The (100) face of FeCo$_{4}$Ni$_{8}$ in C2/m, no. 12 (thickness t = 7.8 Å) was studied in DFT (r2SCAN), where its E$_{surf}$ equals 2.72 J m⁻².
The (0001) face of AcAt$_{3}$ in P6$_{3}$/m, no. 176 (thickness t = 9.8 Å) was studied in SCAN+rVV10 (remark: doubtful: it includes the strain energy of another functional's geometry), where its E$_{surf}$ equals 0.34 J m⁻².
The (010) face of AgCuAl in P2$_{1}$/m, no. 11 (thickness t = 11.0 Å) was studied in WC (remark: doubtful: it includes the strain energy of another functional's geometry), where its E$_{surf}$ equals 1.24 J m⁻².
The (101) surface of La3Cu4P4O2 in I4/mmm (7.9 Å film) was studied in MACE-MPA-0 (machine-learned potential), where its E$_{surf}$ equals 0.89 J m⁻².
Within PET-OMat-S (machine-learned potential), the (110) face of Ca$_{5}$Zn$_{4}$Ge in P4/mmm, no. 123 (thickness t = 7.6 Å) is found to have an E$_{surf}$ of 0.57 J m⁻².
The (10$\bar{1}$0) face of VMoF$_{6}$ in R$\bar{3}$, no. 148 (thickness t = 7.4 Å) was studied in hybrid DFT (HSE06), where its E$_{surf}$ equals 0.85 J m⁻².
The (10$\bar{1}$0) face of Fe$_{2}$Co$_{2}$PtNi in P$\bar{3}$m1, no. 164 (thickness t = 3.5 Å) was studied in hybrid DFT (HSE06) (remark: doubtful: it includes the strain energy of another functional's geometry), where its E$_{surf}$ equals 2.09 J m⁻².
Within DFT (LDA), the (11$\bar{2}$0) face of Al$_{4}$N$_{2}$PAs in P3m1, no. 156 (thickness t = 8.8 Å) (remark: doubtful: it includes the strain energy of another functional's geometry) is found to have an E$_{surf}$ of 0.38 J m⁻².
The (100) face of Rb$_{2}$NiH$_{4}$ in I4/mmm, no. 139 (thickness t = 8.8 Å) was studied in hybrid DFT (HSE06), where its E$_{surf}$ equals 0.24 J m⁻².
The (0 1 0) face of Pb3SSeTe in No. 11 (film 8.7 angstroms in thickness) was studied in DFT-PBEsol, where its E$_{surf}$ equals 0.30 J m⁻².
Within DFT (r2SCAN), the (010) face of HgZn$_{2}$Se$_{3}$ in Cc, no. 9 (thickness t = 6.2 Å) is found to have an E$_{surf}$ of 0.33 J m⁻².
The (11$\bar{2}$0) face of YScSb$_{2}$ in P$\bar{3}$m1, no. 164 (thickness t = 12.6 Å) was studied in MACE-MPA-0 (machine-learned potential), where its E$_{surf}$ equals 0.88 J m⁻².
Within SevenNet-l3i5 (machine-learned potential), the (100) face of Y$_{5}$SbBi$_{4}$ in Immm, no. 71 (thickness t = 6.6 Å) is found to have an E$_{surf}$ of 0.92 J m⁻².
Within DFT (r2SCAN), the (11$\bar{2}$0) face of BaAgBi in P$\bar{6}$m2, no. 187 (thickness t = 4.9 Å) is found to have an E$_{surf}$ of 0.62 J m⁻².
The (110) surface of TiNb2 in I4/mmm (11.5 Å film) was studied in DFT-PBEsol, where its E$_{surf}$ equals 2.14 J m⁻².
Within MACE-MPA-0 (machine-learned potential), the (11$\bar{2}$0) face of LaOH in R$\bar{3}$m, no. 166 (thickness t = 4.0 Å) is found to have an E$_{surf}$ of 0.83 J m⁻².